non-crystalline In–Ga–Zn oxide with [In]:[Ga]:[Zn] = 1:2:1, O atom (bonded to 2 Ga and 1 Zn; 2.65 Å from the defect) at an O vacancy (charge +2; the missing O was bonded to 1 In and 2 Ga; nearest metals Ga at 2.0 Å, In at 2.4 Å, Ga at 3.0 Å, Ga at 3.1 Å and Ga at 3.2 Å) / r2SCAN (remark: not checked against measurements; a learned potential made the glass; without the cell's charged background, about 0.2 eV higher per unit of positive charge; with the core hole its sign may differ) / O 1s binding energy shift in the initial-state approximation, relative to the O mean in the pristine film 0.52 eV / initial-state contribution to the O 1s binding energy shift, referenced to the same atom with no defect present 0.26 eV
α-cristobalite SiO2(101) surface with 2.4 trimethylsiloxy groups/nm² and 2.4 OH/nm², etch step (*O)Si(CH3)3 + HF(g) + HF(g) → (*O)SiF(CH3)2 + CH4(g) + HF(g) (HF replacing CH3, with a second HF as the proton's relay), 1.63 nm² cell / transition-state theory on HSE06-D3(BJ)//r²SCAN+rVV10 (remark: r2SCAN+rVV10 missed its lab check on barriers; a higher saddle may lie on the way) / log10 of the kinetic constant in s⁻¹ for the adsorbed molecule passing over the barrier at 25 °C -21.5 / log10 of the kinetic constant in s⁻¹ for the adsorbed molecule passing over the barrier at 250 °C -6.8 / log10 of the kinetic constant in s⁻¹ for the adsorbed molecule passing over the barrier at 600 °C 1.0
non-crystalline In–Ga–Zn oxide with [In]:[Ga]:[Zn] = 2:3:1, O atom (bonded to 1 In and 2 Ga; 2.41 Å from the defect) at an O vacancy (charge +2; the missing O was bonded to 2 In and 2 Ga; nearest metals Ga at 2.1 Å, In at 2.3 Å, Ga at 2.4 Å, In at 2.7 Å and Ga at 3.3 Å) / HSE06 on r²SCAN geometries (remark: such values missed their lab check; a learned potential made the glass) / oxygen-17 quadrupolar coupling C_Q 5.30 MHz
free-standing wurtzite (P6_3mc) ZnO(0001) slab with 7 cation layers, 2×2 cell, with 2 × (OH⁻ added on the positive face and H⁺ added on the negative face) per 36 Å² cell / r²SCAN+rVV10 (remark: not checked against measurements) / interlayer spacing between cation layers 1 and 2 (numbered from the positively polarized surface) 2.623 angstrom / interlayer spacing between cation layers 2 and 3 (numbered from the positively polarized surface) 2.603 angstrom / interlayer spacing between cation layers 3 and 4 (numbered from the positively polarized surface) 2.608 angstrom / interlayer spacing between cation layers 4 and 5 (numbered from the positively polarized surface) 2.608 angstrom / interlayer spacing between cation layers 5 and 6 (numbered from the positively polarized surface) 2.609 angstrom / interlayer spacing between cation layers 6 and 7 (numbered from the positively polarized surface) 2.615 angstrom
HfZrO4 (Pc), Y atom occupying a Hf lattice site complexed with a F atom occupying an O lattice site, polar orthorhombic phase, Hf and Zr in alternate (001) planes, charge +1, spin 1/2, on the O site with 2 Hf and 1 Zr at a mean 2.11 Å, about C1 symmetry, nucleus: Y with 1 F at 2.20 Å and 6 O at 2.20 to 2.35 Å, part of the defect, 2.35 Å from the atom with the most spin / DD-PBE0 on HSE06 geometries (remark: a lower, rearranged state exists; the isotropic part lacks core polarization) / ⁸⁹Y Fermi contact coupling a_iso 1.16 MHz / Y-89 axial HFCC b (A∥ = a_iso + 2b) -0.60 MHz
SiCl4* → SiCl3* + Cl* on N-precovered, Si-terminated tetragonal WSi2(112) (7.2 N/nm²), 1.24 nm² cell / RPBE//rev-vdW-DF2 (remark: the surface itself rearranges; the barrier may be too high, as the path starts above the reactants' lowest state; the saddle has no imaginary mode on a rigid slab; the layer rearranges into a higher form than its reference, and a lower one may exist) / activation energy of the reverse reaction from the separately adsorbed products 2.85 eV
bare, unpassivated (001) surface of the C54 polymorph of TiSi2, F atom (bonded to C, and to Ti of the surface) of intact adsorbed CF3, coverage 0.64 per nm² / r²SCAN on r²SCAN+rVV10 geometries (remark: the thin slab distorts; the surface is metastable, as it has a lower form) / ground-state Bader charge of F -0.67 e / net Bader charge of the core-ionized fluorine atom, core-hole charge included 0.00 e / Bader electrons gained by the adsorbate upon core-hole creation (overestimates the charge transfer) 0.40
the reaction Rh(cod)(Cp)* → Rh(cyclo[CH2CH2CHCHCH2CHCHCH])(Cp)* + H* on Rh(211) precovered with 7.9 NH per nm², 1.78 nm² cell, cod: 1,5-cyclooctadiene / optB88-vdW//rev-vdW-DF2 (remark: the same calculation in rev-vdW-DF2 missed its lab check on clean surfaces' barriers; any barrier to entering the layer is left out) / E_TS − E(gas-phase reactant) 0.08 eV
m-ZrO2, N atom occupying an O lattice site, on the O site with 3 Zr neighbours at a mean 2.09 Å, net spin 0 μB at charge +3 and 1 μB at charge +2, in a metastable form at charge +3 / DD-r²SCAN + one-dimensional multiphonon theory with HSE06 coupling (remark: one charge is never the lowest (negative U); a lower electronic state was found; the host also self-traps holes; the repulsion is overstated; such values missed their lab check badly, and real capture can be far faster) / direct MPE hole capture cross section at 300 K (initial charge +2) 3.4e-19 cm²
Ta2AlC (P63/mmc), interstitial Cl, under 1 bar each of HCl and H2, if no compound forms / PBEsol on rescaled r²SCAN geometries (remark: not checked against measurements) / log10 of the chlorine solubility (atoms per host atom) at 100 °C -44.6 / log10 of the chlorine solubility (atoms per host atom) at 400 °C -27.3 / log10 of the chlorine solubility (atoms per host atom) at 800 °C -19.2
Nb4N3 (I4/mmm), interstitial Cl, most stable site, Cl next to 6 Nb and 12 N / r2SCAN / lowest of the three local vibrational mode energies of Cl (host atoms fixed) 35 meV / intermediate ħω of the three localized Cl modes in a rigid host lattice 35 meV / highest vibrational mode energy ħω of Cl (host atoms fixed) 40 meV
interstitial O near the interface of amorphous ZrO2 on amorphous Al2O3, 0.9 Å into the amorphous Al2O3 from interface 1, bonded to 2 Al + 1 Zr at charge +2, bonded to 3 Al at charge -2 / HSE06 (remark: one site in one model; the defect moves or rebonds away from this site; not converged with the cell's size; its depth differs with its charge; this method missed its lab check) / effective correlation energy U (negative for negative-U behavior), charge state 0 2.13 eV / effective correlation energy U (negative for negative-U behavior), charge state -1 -1.78 eV
bixbyite Y2O3, O vacancy complexed with an Al atom occupying an Y lattice site, charge -1, spin 1/2, on the Y site with 6 O at a mean 2.28 Å, about C1 symmetry, nucleus: Y with 5 O at 2.18 to 2.34 Å, 4.12 Å from the atom with the most spin / DD-PBE0 on HSE06 geometries (remark: hardly checked against measurements for such a metal; the orbital term is left out, and may be large; the isotropic part lacks core polarization) / ⁸⁹Y Fermi contact coupling a_iso -76.8 MHz / Y-89 axial HFCC b (A∥ = a_iso + 2b) -5.59 MHz
H at an interstitial site in amorphous In-Ti oxide (In:Ti = 5:1 at. ratio), 155-atom sample no. 4, Fermi level at the conduction band minimum, against ½H2 / DD-PBE0 (remark: a learned potential made the glass; not checked against measurements; includes a lasting rearrangement of the glass) / formation energy of the charge -1 defect at its most stable site as an OH group with two electrons trapped alongside -0.09 eV
H transfer from adsorbed H2O2 to adsorbed acac, giving Hacac* + OOH*, on Ni(111), Hacac: acetylacetone (enol), acac: acetylacetonate / harmonic transition-state theory on r²SCAN+rVV10//rev-vdW-DF2 (remark: the same calculation in rev-vdW-DF2 missed its lab check on barriers; only an estimate, as no saddle converged; a reactant or product has no intact minimum) / common logarithm of the rate constant of the forward reaction in s⁻¹ per site, at 200 °C and unit coverages 7.4 / common logarithm of the rate constant of the forward reaction in s⁻¹ per site, at 300 °C and unit coverages 8.1 / common logarithm of the rate constant of the forward reaction in s⁻¹ per site, at 400 °C and unit coverages 8.6
diamond-cubic Ge, substitutional Hg, at the measured lattice, charge -1, spin 1/2, about Cs symmetry, nucleus: Ge with 3 Ge at 2.42 to 2.45 Å and 1 Hg at 2.51 Å, 4.1 Å from the atom with the most spin, mean of 2 alike / r²SCAN on HSE06 geometries (remark: probably depends on the cell's size; sensitive to the k-mesh) / spin-up minus spin-down electron count in the atom's Voronoi cell 0.038 electrons